Computed values

Calculations on LiMnFeO₃ (space group No. 20) with r2SCAN yield a theoretical band gap of 1.39 eV.
With PBE force theorem, we obtain for Mn₅RhIr₂ (space group No. 65) (transition: Curie) a Curie-Weiss temperature by the force theorem of -1616 K.
With HSE06, we obtain for BiSbTe₃ (space group No. 160) a theoretical band gap of 0.69 eV.
Calculations on SiI₂ (space group No. 2) with r2SCAN+rVV10 yield a formation energy of -0.08 eV/atom.
With PBE, we obtain for monoclinic BiMnO₃ (space group No. 15) a formation energy of -1.39 eV/atom.
Calculations on Na₃Al₃P₄ (space group No. 215) with r2SCANh yield a theoretical band gap of 1.38 eV.
Calculations on IrBi2 (space group P21/c) with r2SCAN yield a volume of 25.6 Å³/atom.
Calculations on FeCo₂Ni (space group No. 221) with r2SCAN yield a net magnetic moment of 1.82 μB/atom.
Calculations on KSeH (space group No. 11) with DD-RSH-CAM with spin-orbit coupling yield a theoretical excess of the least direct gap over the band gap by DD-RSH-CAM of 0.00 eV.
Calculations on La₃Ru₂Rh₄Ga₉ (space group No. 65) with r2SCAN yield a formation energy of -0.71 eV/atom.
Calculations on BaSb (space group No. 12) with derived from the RPA on formation and cohesion (on PBEsol's orbitals) yield a formation energy of a compound per Ba atom by the RPA of -2.21 eV.
Calculations on Th₂MnSi₃ (space group No. 191) with r2SCAN yield a largest atomic moment of 2.92 μB, a magnetisation of 0.24 T, a size of the spin polarisation at Fermi level of 9 % and a lead of parallel spins over the best other order of 0.0 meV per magnetic atom.
With r2SCAN+rVV10, we obtain for CaLaPBr₂ (space group No. 11) (non-spin-polarized) a formation energy of -2.04 eV/atom.
With r2SCAN, we obtain for Li₂BaSrP₂ (space group No. 164) a volume of 23.9 Å³/atom.
With r2SCAN+rVV10, we obtain for BaBeGe2Te6 (space group P1) a net magnetic moment of 0.00 μB/atom.
Calculations on Li₂Fe₅S₈ (space group No. 12) with r2SCAN yield a net magnetic moment of 0.26 μB/atom.